Calculated properties

At the DFT (LDA) level, inverse Heusler CoMn2Si (#216) shows a V/N of 10.4 Å^3/atom. At the PET-OMat-S (machine-learned potential) level, Y3Ru2Ni intermetallic (#123) shows a V/N of 19.6 Å^3/atom.